1. GeSi3 (P3m1), +1.2% biaxial strain in the (0001) plane: PBE0 calculated smallest direct gap 1.835 eV